Crystal	Symmetry	lab value	Method	Magnetic moment per atom [μ_B/atom]
Na4BiPu3S8	R-3m	-	r2SCAN meta-GGA	0.94
V4Fe2N	Fd-3m	-	r2SCAN meta-GGA	0.61
Rb4CdPu3O12	Im-3m	-	r²SCAN+U	0.00
Co6OF11	Amm2	-	r²SCAN+U	0.06
MgNiIr2B	P4/mmm	-	r2SCAN meta-GGA	0.19
MnFe2	Immm	-	r2SCAN meta-GGA	0.00
Fe2NiAuN	P4/mmm	-	r2SCAN meta-GGA	0.00
MgMn2Ga2	P4/mbm	-	r2SCAN meta-GGA	1.34
YCr3Fe9	Imm2	-	r2SCAN meta-GGA	1.45
V2Ni9Zn	P4/mmm	-	r2SCAN meta-GGA	0.00
BaMn2P2	I4/mmm	-	r2SCAN meta-GGA	0.00
Ni9ZnAs2	I4/mmm	-	r2SCAN meta-GGA	0.00
La3NiFeS7	P63	-	r2SCAN meta-GGA	0.00
NbWFe4	P-3m1	-	r2SCAN meta-GGA	1.61
SbP4O12	C2/c	-	r2SCAN meta-GGA	0.00
Rb2VBr4Cl2	I4/mmm	-	r²SCAN+U+rVV10	0.00
Cr4RuIr3	I4/mmm	-	r2SCAN meta-GGA	0.00
Sc5Ir2Sn4	Pbam	-	r2SCAN meta-GGA	0.00
NiPd2Cu	Fm-3m	-	r2SCAN meta-GGA	0.35
CoNi	C2/m	Co0.5Ni0.5 (alloy, fcc, Fm-3m): saturation moment per atom = 1.173 μB (298 K)	r2SCAN meta-GGA	1.29
Ni15AlGe4	P4/mmm	-	r2SCAN meta-GGA	0.09
CaMnBr4	C2/m	-	r²SCAN+U+rVV10	0.00
Ca2MnRuO6	P21/m	-	r²SCAN+U	0.10
TiW2	Fmmm	-	r2SCAN meta-GGA	0.00
Na2LiCrBr6	R3	-	r²SCAN+U+rVV10	0.30
CoPdO4	Imm2	-	r²SCAN+U	0.50
TiNiB3	Cmcm	-	r2SCAN meta-GGA	0.06
Ca3LaMg4	P4/mmm	-	r2SCAN meta-GGA	0.06
Co2AsTe	P-6m2	-	r2SCAN meta-GGA	0.63
NiRh2Pt	I-4m2	-	r2SCAN meta-GGA	0.42
Pd3PtAu	P21/c	-	r2SCAN meta-GGA	0.27
MoCo4Pt	F-43m	-	r2SCAN meta-GGA	1.05